formula  system  theory  remark  quadrupole coupling eQVzz/h of ⁶⁹Ga [MHz]  net spin on the atom (in its Voronoi cell) [electrons]
GaN (gallium nitride)  P_N-Be_i complex, charge +1, spin 1/2, about Cs symmetry, nucleus: Ga with 4 N at 1.94 to 2.09 Å and 1 Be at 2.40 Å, 2.4 Å from the atom with the most spin, mean of 2 alike  PBEsol on HSE06 geometries  this charge is never the stable one  29.0  0.040